Calculated properties

compound, symmetry, case, method, density of states within about 0.4 eV of the Fermi level [states/eV per atom]
triclinic ZrTiTe3, P-1, "Br atom occupying a Te lattice site (4-fold site), substituted fraction x = 1/18", HISS, 0.370
hexagonal Hf5In3, P6_3/mcm, -, r2SCAN, 0.759